Calculated properties

| Formula | Space group | Case | Method | Remark | Result |
|---|---|---|---|---|---|
| hexagonal ScGaAlN3 | P63mc, no. 186 | O replacing N (next to 3 Al and 1 Sc), 1 out of 18 | PBEsol | doubtful: the moment doesn't fit the electron count, so bands are partly filled on this k-mesh | calculated largest Eg near the Fermi energy 2.252 eV; calculated energy gap between occupied and unoccupied states 0.000 eV |
| tetragonal AgCuCdSnSe4 | I-4, no. 82 | Cl replacing Se, 1 out of 20 | HSE06 | doubtful: it includes the strain energy of another functional's geometry | substitution energy E_sub 0.5 eV |
| monoclinic RhAgTe4 | P2/m, no. 10 | - | SevenNet-0 (machine-learned potential) | - | E_f -0.2 eV atom⁻¹ |
| orthorhombic Pt2CuAl | Pmmm, no. 47 | Li replacing Cu, 1 out of 8 | r2SCAN | - | density of states within about 0.4 eV of the Fermi energy 0.236 states/eV per atom |